Calculated properties

| Formula | Symmetry | Case | Functional | Remark | N(E) within ~0.4 eV of EF [states/eV per atom] |
|---|---|---|---|---|---|
| orthorhombic copper germanium selenide | Imm2, #44 | - | DFT (PBEsol) | - | 0.192 |
| Hf2Zr3TiN6 | P3m1 | - | PW91 | - | 0.337 |
| tetragonal Tl-2201 | I4/mmm, #139 | - | DFT (PBEsol) | doubtful | 0.118 |
| cubic Ni3CoSi8 | Pm-3m, #221 | +1% biaxial strain in the (001) plane, other dimensions held | r2SCAN meta-GGA | doubtful | 0.149 |
| monoclinic NiPdTi2Si2 | P2_1/m, #11 | - | DFT (PBE) | doubtful: the average over energy may be far from the value at the Fermi level itself, and can even change the other way | 0.535 |
| rhombohedral Al10MoNb | R-3, #148 | - | DFT (PBE) | - | 0.223 |
| trigonal Al2Ga4N3As3 | P3m1, #156 | - | DFT (PBEsol) | - | 0.095 |
| tetragonal Al3Mo5 | I4/mcm, #140 | - | DFT (PBE) | - | 0.607 |